Simulation summary

1. V_O near the m-HfO2(001)/a-SiO2 interface, 3.4 Å from interface 1 in a-SiO2, coordinated by 2 Si: HISS (remark: one site in one model; a metastable level in HSE06; the same calculation in HSE06 missed its lab check) E(+2/+1) − Ev, m-HfO2 3.20 eV, E(+1/0) − Ev, m-HfO2 2.75 eV